DFT results

compound & space group & system & functional & remark & result \\
\hline
alpha-quartz silicon dioxide & P3221 & Pd substitutional on Si & HSE06 & less sure for a partly filled d or f shell; the host's gap may be too narrow & (2−/3−) defect level above the top of the valence band 7.23 eV; (2−/3−) defect level below the bottom of the conduction band 0.60 eV \\
niobium metal (Nb) & Im-3m & Pd solute–vacancy exchange jump into a neighboring Nb site, jump vector (0.5, 0.5, 0.5) in fractional coordinates, jump length 2.86 Å & PBEsol & not checked against measurements & migration barrier 1.14 eV \\
adsorbed Al(CH3) on the Al/Ni-terminated (110) surface of NiAl & - & in-plane cell area 0.94 nm² & RPBE//rev-vdW-DF2 & not checked against measurements & mean energy of formation per adsorbate from Al(s), CH4(g) and H2(g) at 7.5 per nm² 0.15 eV; mean energy of formation per adsorbate from Al(s), CH4(g) and H2(g) at 8.5 per nm² 0.27 eV; mean energy of formation per adsorbate from Al(s), CH4(g) and H2(g) at 9.6 per nm² 0.56 eV \\
reaction CH2CHO(g) + e⁻ → C2H3⁻(g) + O(g) & - & parent molecule: vinoxy radical & CCSD(T)//ωB97X-D3(BJ) & not checked against measurements & 0 K thermochemical limit for the reaction 4.70 eV \\
cobalt disilicide (CoSi2) & Fm-3m & isolated 1.13 nm thick (110) slab, 6 ML, T = 300 K, I ∥ [1-10] & r²SCAN & not checked against measurements & ballistic conductance per unit width for a Fermi level shift of -0.2 eV 7.96 G₀/nm; ballistic conductance per unit width for a Fermi level shift of -0.1 eV 7.78 G₀/nm; ballistic conductance per unit width for a Fermi level shift of +0.1 eV 10.7 G₀/nm; ballistic conductance per unit width for a Fermi level shift of +0.2 eV 11.0 G₀/nm \\
AlHI/CoAl(110) with mixed Al/Co termination & - & - & rev-vdW-DF2 & some starts fell apart, so it may be short-lived & net adsorbate charge (Bader partitioning of the electron density) 0.54 e; work function change upon adsorption at one adsorbate per 0.91 nm² 0.16 eV; maximum harmonic vibrational wavenumber of the adsorbate 1763 1/cm \\
electron-impact dissociative attachment of B(SiH3)Cl2 gas forming B(SiH3)Cl and Cl⁻ & - & - & CCSD(T)//ωB97X-D3(BJ) & not checked against measurements & 0 K thermochemical limit for the reaction 1.50 eV \\
reaction NiCp(NO)* → Ni(Cp)* + NO* on Ni/Si-terminated NiSi(111) & - & - & harmonic transition-state theory on r2SCAN+rVV10//rev-vdW-DF2 & the same calculation in rev-vdW-DF2 missed its lab check on barriers & log10(k1/s⁻¹), forward step, T = 200 °C 9.0; log10(k1/s⁻¹), forward step, T = 300 °C 9.6; log10(k1/s⁻¹), forward step, T = 400 °C 10.1; log10 of the reverse rate constant in s⁻¹ at 300 °C, per site at unit coverages 0.8; log10 of the reactive sticking probability at 300 °C 0.0 \\
cubic rocksalt (B1) GaN with zinc and silicon substituting 25% and 25% of the cations, respectively & - & cell and ions relaxed to zero stress, single Ga24Zn12Si12N48 SQS cell & r2SCAN+rVV10 & this method missed its lab check & relative energy with respect to the wurtzite phase 802.3 meV per formula unit \\
amorphous oxide with a metal composition of In:Ga:Zn = 4:1:1 & - & O atom (bonded to 1 In, 2 Ga and 1 Zn; 3.03 Å from the defect) at an O vacancy (charge +2; the missing O was bonded to 1 In, 1 Ga and 2 Zn; nearest metals In at 2.3 Å, Zn at 2.4 Å, Zn at 2.5 Å, Ga at 3.1 Å and Zn at 3.2 Å) & LAK on r2SCAN geometries & such values missed their lab check; a learned potential made the glass; includes a lasting rearrangement of the glass & ¹⁷O QCC (C_Q) 4.06 MHz \\
BH3* on Rh(111) at an acac precoverage of 1.9 nm⁻² & - & 1.57 nm² cell, acac: acetylacetonate & rev-vdW-DF2 & this method missed its lab check on clean surfaces; the clean surface's cell may differ in width & change in adsorbate binding energy from the clean surface (positive = weakened, negative = strengthened) 0.14 eV \\
clean (100) surface of TiN & - & reaction Ru(C6H6)(chd) → Ru(chd)* + C6H6* (and then C6H6 leaves to the gas; Ru(C6H6)(chd) = (benzene)(1,3-cyclohexadiene)ruthenium), A = 1.16 nm² per cell & r2SCAN+rVV10 & this method missed its lab check on barriers; a higher saddle may lie on the way & apparent activation energy relative to the separated reactants -0.96 eV \\
Sc3RhC4 & C2/m & r2SCAN structure, axes c < a < b & r2SCAN + Boltzmann transport with a constant mean free path & this method missed its lab check; so anisotropic that a polycrystal's value can lie far from the mean & Hall carrier concentration nH at 295 K (from the magnitude of the mean RH) 0.482 ×10²² cm⁻³; μ_Hall/ℓ (T = 295 K, MFP ℓ in nm) 3.18 cm² V⁻¹ s⁻¹ \\
pristine (0001) facet of alpha-Al2O3 & - & band of the Si-O stretch of O bonded to three Al and Si (mixed with the skeletal bend at Al bonded to six O; symmetric Al-O stretch of O bonded to three Al and Si; one mode per cell) at the reacting site after the step SiMe3(NMe2) → SiMe3* + NMe2*, in-plane cell area of 1.4 nm² & rev-vdW-DF2 & such values missed their lab check in r2SCAN+rVV10; the product may have lower forms; less sure, as it couples to atoms that were held & harmonic vibrational wavenumber ν̃ 685 1/cm \\
iridium monosilicide (IrSi) & Pnma & isolated 0.63 nm thick (001) slab, 8-atomic-layer slab, both surfaces Si-terminated, unrelaxed spacing of 0.89 Å to the subsurface Ir layer, T = 300 K, transport along [100] & r²SCAN & not checked against measurements & width-normalized ballistic conductance 1.74 G₀/nm; area-normalized ballistic conductance 0.215 ×10¹⁵ S/m²; ratio of ballistic conductance per cross-sectional area to that of the bulk 1.14; conductivity ratio σ/σ_bulk assuming equal, constant relaxation times 1.44 \\
β-silicon carbide & - & K substitutional on Si & HSE06 & - & maximum stable charge state 1 e; lower end of the stable charge-state range -1 e \\
dissociation of adsorbed OSiO into adsorbed SiO and O on the Al/Ir-terminated IrAl(110) surface & - & - & RPBE//rev-vdW-DF2 & - & activation barrier relative to the adsorbed reactant 1.59 eV \\
adsorbate-free Al (111) facet & - & Si atom (in ClH2Si; bonded to 2 H and Cl, and to Al of the surface) of reacted SiH2Cl2 (split into ClH2Si (on Al) and Cl (on Al)), 0.91 nm⁻² coverage & r2SCAN ΔSCF on r2SCAN+rVV10 geometries & its lab check passed, but had no case like this; other products may be lower & binding energy of the Si 2p3/2 photoemission line (zero at the Fermi level, calibrated using one measured line) 100.32 eV \\
titanium monocarbide (TiC) & Fm-3m & γ-line for a rigid shift of 1/2[1-10] on the (111) plane & PBEsol on r2SCAN geometries & not checked against measurements & unstable stacking energy, atoms relaxed only perpendicular to the fault plane 3976 mJ/m² \\
gas-phase dissociative electron attachment e⁻ + MgCp(SH) → MgCp⁻ + SH & - & - & B2GP-PLYP-D3(BJ)//ωB97X-D3(BJ) & not checked against measurements & 0 K thermochemical limit for the reaction 2.66 eV \\
cyclo[C(CHCH)CHCHCHCHCH]* + * → cyclo[C(CHC)CHCHCHCHCH]* + H* over Ru(10-11) & - & - & optB88-vdW//rev-vdW-DF2 & the same calculation in rev-vdW-DF2 missed its lab check & activation barrier relative to the adsorbed reactant 0.48 eV \\
gaseous GeH3(NHtBu)⁺ & - & doublet, cation of: (tert-butylamino)germane & ωB97X-D3(BJ) & - & distance from the germanium centre to a ligand hydrogen atom 1.522 angstrom; Ge–N distance 1.946 angstrom; minimum H-Ge-H angle 115 degrees; widest angle at germanium between two Ge–H bonds 116 degrees; smallest ∠(H–Ge–N) 102 degrees; maximum bond angle θ(H-Ge-N) 103 degrees \\
dissociation of adsorbed C2H4 into adsorbed CH2CH and H on Mo/N-terminated β-Mo2N(001) & - & - & r2SCAN+rVV10//rev-vdW-DF2 & the same calculation in rev-vdW-DF2 missed its lab check & activation barrier relative to the adsorbed reactant 0.61 eV; energy of the activated complex relative to the reactant in the gas phase -1.08 eV \\
indium(III) phosphide (InP) & - & B substitutional on In, neutral charge state, defect density 1×10²⁰ cm⁻³ & HSE06 (partly with r2SCAN force constants) + T-matrix and Boltzmann transport & the same calculation in r2SCAN missed its lab check & defect contribution to the mean phonon scattering rate at 0.5 THz 0.072 ns⁻¹; defect contribution to the mean phonon scattering rate at 1 THz 1.5 ns⁻¹; defect contribution to the mean phonon scattering rate at 1.5 THz 11 ns⁻¹; defect contribution to the mean phonon scattering rate at 2 THz 39 ns⁻¹; defect contribution to the mean phonon scattering rate at 3 THz 61 ns⁻¹ \\
the gas-phase reaction Ti(NMe2)4(CO) → Ti(NMe2)4 + CO & - & - & ωB97M-V//PBE0-D3(BJ) & not checked against measurements; a ligand is only loosely held & bond-breaking enthalpy at 298 K 9.0 kJ/mol; ΔrG (298 K, 1 bar) -29 kJ/mol; ΔrG (500 K, 1 bar) -56 kJ/mol; ΔrG (700 K, 1 bar) -83 kJ/mol \\
SiH2Cl* → SiH2* + Cl* on Mo(110) & - & - & rev-vdW-DF2 & the saddle is mainly another motion than the bond's breaking & d(Si–Cl) at the transition state for the bond being cleaved 2.12 angstrom; modulus of the imaginary harmonic frequency of the transition structure on a rigid slab 85 1/cm; total net Bader charge of the adsorbed species in the TS geometry -0.48 e; ZPE correction to Ea,fwd 0.04 eV \\
krypton–rhodium neutral-atom pair in isolation & - & most stable electronic state found, E = 0 for the dissociated atoms & scalar-relativistic MP2 & not checked against measurements & interaction energy at a separation of 0.45 Å 3346.2 eV; interaction energy at a separation of 0.5 Å 2385.9 eV; interaction energy at a separation of 0.6 Å 1314.7 eV; interaction energy at a separation of 0.7 Å 786.4 eV; interaction energy at a separation of 0.8 Å 487.2 eV; interaction energy at a separation of 0.9 Å 301.8 eV \\
gaseous SiH2(OMe2) & - & name: (dimethyl ether)dihydridosilicon & CCSD(T)//ωB97X-D3(BJ) & not checked against measurements & vertical ionization energy 7.67 eV; adiabatic ionization potential 6.88 eV; adiabatic EA (anion relaxes to weakly associated fragments) 0.46 eV; vertical detachment energy (VDE) of the anion as a loosely bound fragment complex 1.28 eV \\
amorphous InGaZnO4 of low density (5.24 g/cm³) & - & O atom (bonded to 2 In and 1 Zn; 3.38 Å from the defect) at interstitial H (charge -1; as H on metal; nearest metals Zn at 1.7 Å, Zn at 1.8 Å, Zn at 3.5 Å, Ga at 3.6 Å and In at 3.7 Å) & HSE06 on r2SCAN geometries & such values missed their lab check; a learned potential made the glass; usually not the lowest form at this charge; includes a lasting rearrangement of the glass & ¹⁷O QCC (C_Q) 5.69 MHz \\
bare Cu(111) & - & C atom (bonded to H and 2 C; one of 5 alike) of intact adsorbed PhSH, coverage 1.14 per nm² & r2SCAN on r2SCAN+rVV10 geometries & - & ground-state Bader charge of C -0.04 e; final-state partial charge on C from Bader analysis, including the charge of the core hole -1.26 e; Bader electrons gained by the adsorbate upon core-hole creation (overestimates the charge transfer) 0.71; range (max − min) of C 1s shifts over like atoms in the initial-state approximation 0.24 eV \\
BaPdSi3 (barium palladium silicide) & I4mm & relaxed using the r2SCAN functional & r2SCAN + Boltzmann transport with a constant mean free path & this method missed its lab check; the bands' parts of the mean Hall coefficient nearly cancel, so unequal scattering could change even its sign & Hall carrier concentration nH at 295 K (from the magnitude of the mean RH) 15.0 ×10²² cm⁻³; μ_Hall/ℓ (T = 295 K, MFP ℓ in nm) 0.270 cm² V⁻¹ s⁻¹ \\
H-covered GaN(0001)-2×2 with N adatoms & - & neutral Y atom on Ga's site, 1.05 nm² cell & ωB97M-V//r2SCAN+rVV10 & r2SCAN+rVV10 missed its lab check & segregation energy from the fifth atomic layer to the top atomic layer (a covered site) (negative if favourable) 0.32 eV; segregation energy from the fifth atomic layer to the top atomic layer (a site that bears an adatom) (negative if favourable) -1.79 eV; segregation energy from the fifth to the third atomic layer (negative if favorable) -1.46 eV \\